Simulation summary

Crystal; Symmetry; Functional; Result
NbScRa₂O₆; Fm3̄m, No. 225; r²SCAN; "mass density 7.87 g/cm^3; formation energy with respect to competing phases -76 meV/atom; atomization energy per atom 6.37 eV per atom"
NiBaSb₂O₆; R3, No. 146; r2SCAN+U; volume 13.5 Å³/atom
TcFe₂MnO₆; Pc, No. 7; r2SCAN+U; E_form -1.78 eV per atom
TaLi₃S₄; Pmn2₁, No. 31; PBE; "mass density 3.09 g/cm^3; formation energy with respect to competing phases -34 meV/atom; atomization energy per atom 4.36 eV per atom"
CuBaSi; P6₃/mmc, No. 194; r²SCAN; E_form -0.31 eV per atom
AuCuCs₂O₂; Imm2, No. 44; r²SCAN; E_form -1.00 eV per atom
MnBe2C2; P-3m1; r²SCAN; magnetization M 0.00 μB per atom
Cr₃PbNa₃O₈; R3̄m, No. 166; HSE06; "band gap narrowing due to parallel spin alignment (HSE06) 0.36 eV; HSE06 band gap in the ferromagnetic state 2.74 eV"